## LaCuGa in #194
DFT-r2SCAN results
remark: doubtful: it relaxed to a cell whose proportions differ from the given one's by over 8%
C33: 68.06 GPa
C44: 15.02 GPa
ν (Hill average): 0.388
speed of sound (longitudinal, polycrystalline): 3.703 km/s
polycrystalline shear wave velocity: 1.586 km/s
Debye temperature from elastic constants: 188.7 K

## Zr6SiAs2 in #189
DFT-r2SCAN results
C33: 218.5 GPa
C44: 83.96 GPa
ν (Hill average): 0.261
speed of sound (longitudinal, polycrystalline): 5.901 km/s
polycrystalline shear wave velocity: 3.354 km/s
Debye temperature from elastic constants: 410.0 K

## ordered IrGa0.2Al0.8 in #123
DFT-HSE06 results
C33: 406.1 GPa
C44: 132.1 GPa
ν (Hill average): 0.290
speed of sound (longitudinal, polycrystalline): 5.473 km/s
polycrystalline shear wave velocity: 2.977 km/s
Debye temperature from elastic constants: 416.3 K

## Ta2VMo5 in #139
DFT-PBEsol results
C33: 439.1 GPa
C44: 88.01 GPa
ν (Hill average): 0.320
speed of sound (longitudinal, polycrystalline): 5.739 km/s
polycrystalline shear wave velocity: 2.953 km/s
Debye temperature from elastic constants: 394.6 K

## Ti3MoCo2Cu2 in #99
DFT-PBEsol results
C33: 231.2 GPa
C44: 101.9 GPa
ν (Hill average): 0.326
speed of sound (longitudinal, polycrystalline): 6.040 km/s
polycrystalline shear wave velocity: 3.070 km/s
Debye temperature from elastic constants: 433.9 K

## HfTa2SiC4 in #156
DFT-PBEsol results
C33: 251.8 GPa
C44: 50.00 GPa
ν (Hill average): 0.351
speed of sound (longitudinal, polycrystalline): 5.376 km/s
polycrystalline shear wave velocity: 2.574 km/s
Debye temperature from elastic constants: 363.4 K

## AgVF6 in #148
DFT-r2SCAN results
C33: 31.06 GPa
C44: 16.48 GPa
ν (Hill average): 0.309
speed of sound (longitudinal, polycrystalline): 2.770 km/s
polycrystalline shear wave velocity: 1.456 km/s
Debye temperature from elastic constants: 202.7 K

## ZnTiF6 in #163
DFT-PBEsol results
C33: 94.69 GPa
C44: 39.11 GPa
ν (Hill average): 0.120
speed of sound (longitudinal, polycrystalline): 4.309 km/s
polycrystalline shear wave velocity: 2.831 km/s
Debye temperature from elastic constants: 397.1 K

## SrNiBr6 in #148
DFT-r2SCAN results
C33: 42.33 GPa
C44: 10.36 GPa

## TaMoSSe3 in P-3m1, at 8 GPa
rVV10 results
C33: 159.5 GPa
C44: 25.01 GPa
ν (Hill average): 0.302

## Pd5Au in #123
DFT-r2SCAN results
C33: 202.5 GPa
C44: 67.49 GPa
ν (Hill average): 0.397
speed of sound (longitudinal, polycrystalline): 4.210 km/s
polycrystalline shear wave velocity: 1.740 km/s
Debye temperature from elastic constants: 235.9 K

## Pt5CuP in #123, in the unit cell of Pt5AgP
DFT-PBEsol results
C33: 271.3 GPa
C44: 58.57 GPa
ν (Hill average): 0.356
speed of sound (longitudinal, polycrystalline): 4.113 km/s
polycrystalline shear wave velocity: 1.945 km/s
Debye temperature from elastic constants: 262.9 K

## InRuNi2C in P4/mmm
DFT-PBEsol results
C33: 495.3 GPa
C44: 77.66 GPa
ν (Hill average): 0.322
speed of sound (longitudinal, polycrystalline): 6.067 km/s
polycrystalline shear wave velocity: 3.109 km/s
Debye temperature from elastic constants: 453.7 K

## KCdInCl6 in P312
DFT-PBEsol results
C33: 14.85 GPa
C44: 7.17 GPa
ν (Hill average): 0.319
speed of sound (longitudinal, polycrystalline): 2.947 km/s
polycrystalline shear wave velocity: 1.519 km/s
Debye temperature from elastic constants: 164.4 K

## RhRu6Pt in P-6m2, on the lattice of RhCo6Pt
DFT-PBEsol results
C33: 1249 GPa
C44: 242.3 GPa
ν (Hill average): 0.309
speed of sound (longitudinal, polycrystalline): 8.165 km/s
polycrystalline shear wave velocity: 4.290 km/s
Debye temperature from elastic constants: 632.5 K

## NbIrCo in #194
HSE12 results
C33: 564.9 GPa
C44: 135.1 GPa
ν (Hill average): 0.287
speed of sound (longitudinal, polycrystalline): 6.027 km/s
polycrystalline shear wave velocity: 3.292 km/s
Debye temperature from elastic constants: 459.0 K

## ScAl6GaN8 in #156
DFT-PBEsol results
C33: 332.9 GPa
C44: 68.79 GPa
ν (Hill average): 0.293
speed of sound (longitudinal, polycrystalline): 9.241 km/s
polycrystalline shear wave velocity: 5.004 km/s
Debye temperature from elastic constants: 747.1 K

## K2HgSiSe4 in #121
DFT-HSE06 results
C33: 75.13 GPa
C44: 6.39 GPa
ν (Hill average): 0.292
speed of sound (longitudinal, polycrystalline): 2.803 km/s
polycrystalline shear wave velocity: 1.519 km/s
Debye temperature from elastic constants: 166.0 K

## Mn5Co in P-62m
DFT-PBEsol results
C33: 597.0 GPa
C44: 153.4 GPa
ν (Hill average): 0.289
speed of sound (longitudinal, polycrystalline): 7.553 km/s
polycrystalline shear wave velocity: 4.112 km/s
Debye temperature from elastic constants: 629.9 K

## CsGaCdCl6 in #149
DFT (LDA) results
C33: 34.99 GPa
C44: 10.95 GPa
ν (Hill average): 0.385
speed of sound (longitudinal, polycrystalline): 3.357 km/s
polycrystalline shear wave velocity: 1.454 km/s
Debye temperature from elastic constants: 159.6 K

## Cs2SnBr4I2 in #139, in the unit cell of Cs2SnCl4I2
DFT-r2SCAN results
C33: 22.67 GPa
C44: 12.97 GPa
ν (Hill average): 0.345
speed of sound (longitudinal, polycrystalline): 2.455 km/s
polycrystalline shear wave velocity: 1.193 km/s
Debye temperature from elastic constants: 120.1 K

## RbBeP in #194
DFT-HSE06 results
C33: 87.00 GPa
C44: 21.06 GPa
ν (Hill average): 0.198
speed of sound (longitudinal, polycrystalline): 5.478 km/s
polycrystalline shear wave velocity: 3.363 km/s
Debye temperature from elastic constants: 392.4 K

## Nb3Mo3SiGe in #146
DFT-PBEsol results
C33: 369.6 GPa
C44: 131.0 GPa
ν (Hill average): 0.275
speed of sound (longitudinal, polycrystalline): 6.580 km/s
polycrystalline shear wave velocity: 3.664 km/s
Debye temperature from elastic constants: 488.1 K

## Rb2SnSe2O8 in #166
DFT-HSE06 results
C33: 64.16 GPa
C44: 16.42 GPa
ν (Hill average): 0.298
speed of sound (longitudinal, polycrystalline): 3.678 km/s
polycrystalline shear wave velocity: 1.974 km/s
Debye temperature from elastic constants: 257.7 K

## MgTiN2 in #122
DFT-r2SCAN results
C33: 195.8 GPa
C44: 95.01 GPa
ν (Hill average): 0.314
speed of sound (longitudinal, polycrystalline): 8.478 km/s
polycrystalline shear wave velocity: 4.418 km/s
Debye temperature from elastic constants: 634.5 K

## Ba3Mo2O9 in #166
DFT-HSE06 results
C33: 148.6 GPa
C44: 41.19 GPa
ν (Hill average): 0.266
speed of sound (longitudinal, polycrystalline): 5.149 km/s
polycrystalline shear wave velocity: 2.908 km/s
Debye temperature from elastic constants: 399.0 K

## CsK5P2 in P3m1
DFT-r2SCAN results
C33: 29.30 GPa
C44: 4.93 GPa
ν (Hill average): 0.322
speed of sound (longitudinal, polycrystalline): 3.254 km/s
polycrystalline shear wave velocity: 1.667 km/s
Debye temperature from elastic constants: 166.9 K

## CsBaBi in #129, 3 GPa
DFT-HSE06 results
C33: 35.64 GPa
C44: 2.66 GPa
ν (Hill average): 0.390
speed of sound (longitudinal, polycrystalline): 2.279 km/s
polycrystalline shear wave velocity: 0.970 km/s
Debye temperature from elastic constants: 90.77 K

## Sc3TiSn2N2 in #156
DFT-r2SCAN results
C33: 251.9 GPa
C44: 80.75 GPa
ν (Hill average): 0.227
speed of sound (longitudinal, polycrystalline): 6.417 km/s
polycrystalline shear wave velocity: 3.812 km/s
Debye temperature from elastic constants: 496.4 K

## AgYTe2 in I-42d
DFT-PBEsol results
C33: 49.38 GPa
C44: 3.50 GPa
ν (Hill average): 0.459
speed of sound (longitudinal, polycrystalline): 2.941 km/s
polycrystalline shear wave velocity: 0.807 km/s
Debye temperature from elastic constants: 83.36 K

## Sr3Al2O6 in #167
DFT-r2SCAN results
C33: 98.40 GPa
C44: 11.63 GPa
ν (Hill average): 0.365
speed of sound (longitudinal, polycrystalline): 5.054 km/s
polycrystalline shear wave velocity: 2.332 km/s
Debye temperature from elastic constants: 315.0 K

## BaRh3Pb2 in #191
DFT-PBEsol results
C33: 236.3 GPa
C44: 59.63 GPa
ν (Hill average): 0.281
speed of sound (longitudinal, polycrystalline): 4.044 km/s
polycrystalline shear wave velocity: 2.233 km/s
Debye temperature from elastic constants: 265.8 K